DFT results

Q: What does DFT (LDA) give for a bilayer of H-WSTe (S-W-Te from the bottom) on H-WSTe (Te-W-S from the bottom) in AbA CbC stacking (sites lettered from the bottom, anions in capitals) (remark: not checked against measurements)?
A: The energy relative to AbA BaB stacking is -1.13 meV per unit cell, the vdW gap d_vdW (atomic plane to atomic plane) is 2.790 angstrom, the interlayer shear mode of rigid layers is 17.4 cm⁻¹ and the interlayer breathing frequency ωLB in the rigid-layer model is 24.5 cm⁻¹.